First-principles data

Q: What does r²SCAN give for cubic BaPa2N4 [Fd-3m, #227]?
A: The E above hull is 0.0 meV/atom, the atomization energy per atom is 6.59 eV per atom, the density is 8.26 g/cm³ and the SOC-corrected formation energy is -1.769 eV per atom.